{"compound": "interstitial H near the a-HfO₂/a-In₂O₃ interface", "system": "1.7 Å into the amorphous In2O3 from interface 2, bonded to 1 O at charge +1, bonded to 2 In at charge -1", "method": "TASK", "remark": "one site in one model; one charge is only metastable; the same calculation in HSE06 missed its lab check", "transition level above valence band of amorphous In2O3 (+1/-1) [eV]": 3.16}